{"formula": "Co2NiPt3Cu8", "sg": "C2", "xc": "PBEsol", "density of states within about 0.4 eV of the Fermi level [states/eV per atom]": 0.841, "spin polarisation near the Fermi level [%]": -51.35, "largest spin moment on one atom [μB]": 1.765, "energy of mixing from CoPt2Cu4 and CoNi2Cu4 in the Immm structure [meV/atom]": 3.552}
{"formula": "tungsten", "case": "point defect La_W, 1 out of 32", "xc": "BEEF-vdW", "density of states within about 0.4 eV of the Fermi level [states/eV per atom]": 0.491}
{"formula": "tetragonal VWIr₂", "sg": "No. 123", "case": "neutral point defect v_W, 32 atoms per supercell", "xc": "HSE06", "density of states within about 0.4 eV of the Fermi level [states/eV per atom]": 0.650}
{"formula": "tetragonal Mg₂Ir₅CuB₂", "sg": "No. 127", "case": "point defect Pt_Ir (4-fold site), 1 out of 20", "xc": "LDA", "remark": "doubtful", "density of states within about 0.4 eV of the Fermi level [states/eV per atom]": 0.481}